Calculated properties

DFT (r2SCAN) predicts that one impact of a neutral 25 eV Ar atom on bare Si(100), with buckled dimers (p(2×2)) (incident along the normal, aimed at a point 0.1 Å from the highest Si atom, on a line that passes 0.10 Å from Si at the top and 1.82 Å from Si 1.4 Å below the top, slab at 0 K) (remark: not checked against measurements; not converged with the k-mesh; one trajectory, not a mean) has an energy of the relaxed post-impact slab and all outgoing species at rest, relative to the initial slab plus the isolated projectile of 4.21 eV.